Calculated properties

HSEsol run on Fe₂Pd₇(010) [Fmmm, No. 69], 11.3 Å film finished: electron work function = 4.8 eV
PBEsol+DMFT run on VPtS₄ [C2/m, No. 12], ultrathin sheet, 1 layer finished: calculated band gap = 0.0 eV
GGA-PBEsol run on TiMoGe₄(110) [F222, No. 22], 8.5 Å film finished: electron work function = 4.3 eV
r²SCAN run on TaPt₉Cu₂ [P4/mmm, No. 123], niobium dopant on a tantalum site, 1 in 4 finished: unit cell dimension a = 3.913 Å, lattice constant c = 11.62 Å, mean dopant–neighbour distance over the 12 closest atoms = 2.768 Å, relative change in volume per atom = 0.005 %
HISS run on BiAsSe₃ [R3m, No. 160], ultrathin sheet, 3 layers finished: calculated band gap = 1.0 eV
r²SCAN run on ordered Si₀.₅Ge₀.₂₅Sn₀.₂₅(100) [Ama2, No. 40], 8.0 Å film, hydrogen-capped finished: ionization potential (IP) = 4.7 eV
WC run on LuAlHF₅ [I4mm, No. 107] (remark: doubtful: it includes the strain energy of another functional's geometry) finished: LuAlF₆–LuAlH₆ mixing energy (Fm3̄m endmembers as reference) = 1.679 meV/atom
r²SCAN run on ordered Ba₀.₂₅Sr₀.₇₅AgAs₀.₅Sb₀.₅ [Cm, No. 8] finished: mean interatomic distance between barium and its 12 nearest neighbouring atoms = 3.523 Å, mean interatomic distance between strontium and its 12 nearest neighbouring atoms = 3.457 Å
HSE run on LiYS₂(100) [I4₁/amd, No. 141], 10.8 Å film finished: specific surface energy = 0.5 J m⁻²
BLYP run on Ti2PtSi2 [P4/mbm] finished: calculated band gap = 0.0 eV
mTASK run on Co₃Pd, slab model of the (0001) surface, about 8 Å thick, with W for the outermost Pd finished: magnetization M = 1.3 μ_B/atom
PBEsol+SOC run on Ta2Co6B [Fm-3m], (111) surface, 4.2 Å film finished: density of states within about 0.2 eV of the Fermi energy = 0.955 states/eV per atom, largest local magnetic moment (spin contribution) = 0.605 μ_B, maximum absolute m_orb over all atomic sites = 0.017 μ_B
GGA-PBEsol run on Hf₅AlSn₂ [C2/c, No. 15], neutral hafnium-site vacancy (6-fold site), 32-atom cell, from the pure elements finished: ΔEf = 2.2 eV
vdW-DF3-opt1 run on ScRuPtSn(100) [I4̄m2, No. 119], 8.6 Å film finished: electron work function = 4.2 eV
r²SCAN run on BaRu₂BP [I4mm, No. 107] finished: bulk modulus B = 95 GPa
SevenNet-l3i5 (machine-learned potential) run on Fe₆Pd₈CoNi [Cmmm, No. 65] finished: S-wave velocity of the polycrystalline material = 2.576 km/s, Debye characteristic temperature from elastic data = 359.5 K
rev-vdW-DF2 run on ZrHf2Se5S [Cm] finished: bulk modulus B = 34 GPa
HSE run on MgLaSc₂Pd₄ [R3̄m, No. 166] finished: calculated band gap = 0.0 eV
GAM run on Zr₂Cu₂P₃ [P1̄, No. 2] finished: density of states within about 0.4 eV of the Fermi energy = 0.373 states/eV per atom
GGA-PBEsol run on Sn4Sb2TeSe [Fmm2], neutral Sn vacancy (next to 2 Sb, 2 Se and 2 Te), 32-atom cell, from the pure elements finished: ΔEf = 0.4 eV
PET-OMat-S (machine-learned potential) run on BaRhPtIn₂(100) [P4/nmm, No. 129], 7.0 Å film finished: specific surface energy = 0.7 J m⁻²
GGA-PBEsol run on Mg₂Pb₅S₄Se₃ [R3m, No. 160], neutral selenium interstitial, 42-atom cell, from the pure elements finished: ΔEf = 1.5 eV
DFT-LDA run on ordered ZnS₀.₅Se₀.₂₅Te₀.₂₅ [Pmm2, No. 25], neutral selenium-on-tellurium antisite defect, 32-atom cell, from the pure elements (remark: doubtful: it includes the strain energy of another functional's geometry) finished: ΔEf = -0.5 eV
BEEF-vdW run on YRu2Ge2 [I4/mmm], (100) surface, 6.3 Å film finished: electron work function = 4.5 eV